First-principles data

Ag3NSeO3 in R3c by ensemble Monte Carlo (on r²SCAN's valleys corrected by HSE06) → average electron velocity over the first 50 nm at 100 kV/cm and 600 K 0.37 10⁷ cm/s, electron drift velocity at 100 kV/cm and 600 K 0.39 10⁷ cm/s